Within DFT (r2SCAN), tetragonal Ca2Ni4InSb3 in P-4m2 is found to have an interband imaginary permittivity ε″ at 0.5 eV of 45, an interband imaginary permittivity ε″ at 0.75 eV of 27, an interband imaginary permittivity ε″ at 1 eV of 22, an interband imaginary permittivity ε″ at 1.25 eV of 16, an interband imaginary permittivity ε″ at 1.5 eV of 13 and an interband imaginary permittivity ε″ at 2 eV of 12.

Within r2SCAN+U shifted to the HSE06 gap, Ca4VF10 in C2/m is found to have a refractive index n at 29° from [100] (λ = 589 nm) of 1.50, a refractive index for 589 nm light polarised parallel to the b-axis of 1.51 and a refractive index (589 nm, 23° from c) of 1.51.

rhombohedral CaPd4InSn2 in R-3m was studied in DFT (r2SCAN), where its Fermi-level DOS including spin-orbit effects equals 0.33 per eV per atom.

Within DFT (r2SCAN), YRu2Zn20 in Fd-3m is found to have a modulus of rigidity of 61.2 GPa, a modulus of elasticity of 154 GPa, a Poisson's ratio of 0.26, a mass density of 7.64 g/cm3, a bulk modulus −V(∂P/∂V) of 106 GPa and a universal anisotropy factor A_U of 0.03.

monoclinic RuOF2 in P2_1/c was studied in DFT (r2SCAN), where its compression modulus equals 58 GPa.

Within r2SCAN+rVV10, monoclinic Y6Te2Se in C2/m is found to have an interband imaginary permittivity ε″ at 3 eV of 6.7 and an interband imaginary permittivity ε″ at 5 eV of 7.2.

monoclinic W2Ru3Ir3 in Pm was studied in DFT (r2SCAN), where its modulus of rigidity equals 220 GPa, its modulus of elasticity equals 549 GPa, its Poisson's ratio equals 0.25, its mass density equals 18.2 g/cm3, its bulk modulus −V(∂P/∂V) equals 362 GPa and its universal anisotropy factor A_U equals 0.06.

Within r2SCAN+rVV10, Cs4In2S5 in P-1 is found to have an elastic tensor component C24 of -3.5 GPa, an elastic tensor component C25 of 0.0 GPa, an elastic tensor component C26 of -0.1 GPa, an elastic tensor component C34 of 3.9 GPa, an elastic tensor component C35 of 0.8 GPa and an elastic tensor component C36 of -2.5 GPa.

monoclinic Bi6VO8(PO4)2 in C2 was studied in hybrid DFT (HSE06), where its calculated VBM–CBM gap equals 3.58 eV.

Within DFT (r2SCAN), ScPtIn4 in Cmcm is found to have an unscreened Drude plasma frequency ħω_p of 3.93 eV, a smallest principal value of unscreened ħω_p of 2.92 eV, a lowest plasmon energy of 12.19 eV, a plasmonic quality factor −ε_1/ε_2 at 633 nm of 0.08, a total solar absorptance of an opaque surface of 36 % and a visible transmittance T_vis at a film thickness of 10 nm of 14 %.

Within r2SCAN+rVV10, monoclinic Cs3Bi2PuS6 in C2/m is found to have a splitting between the top valence band and the next same-spin band of 0.14 eV and an E_VBM − E_VBM(opposite spin) of 1.15 eV.

NaMg2NpO6 in R3 was studied in hybrid DFT (HSE06), where its calculated VBM–CBM gap equals 3.12 eV.

Within DFT (r2SCAN), tetragonal AgZn2GaO4 in I-42m is found to have a modulus of rigidity of 27.8 GPa, a modulus of elasticity of 78.1 GPa, a Poisson's ratio of 0.40, a mass density of 6.15 g/cm3, a bulk modulus −V(∂P/∂V) of 133 GPa and a universal anisotropy factor A_U of 1.2.

Within DFT (r2SCAN), delafossite LuAgO2 in R-3m is found to have an elastic tensor component C11 of 191 GPa, an elastic tensor component C12 of 62.6 GPa, an elastic tensor component C13 of 83.8 GPa, an elastic tensor component C33 of 296 GPa, an elastic tensor component C44 of 10.0 GPa and an elastic tensor component C14 of -1.1 GPa.

Within DFT (r2SCAN), tetragonal Fe3Co2 in I4/mmm is found to have a mean Bader charge on iron atoms of 0.17 e and a mean Bader charge on cobalt atoms of -0.26 e.

Within r2SCAN+U+rVV10, CsCuMn2I8 in P-3 is found to have an EFG tensor eigenvalue V_zz for Cs of 0.05 ×10²¹ V/m², a Cs-site field-gradient asymmetry parameter of 0.00, a modulus of the cesium nuclear quadrupole coupling e²Qq/h of 0.0040 MHz, a highest nuclear quadrupole resonance frequency of cesium of 0.0009 MHz, an EFG tensor eigenvalue V_zz for Cu of -0.36 ×10²¹ V/m² and a Cu-site field-gradient asymmetry parameter of 0.00.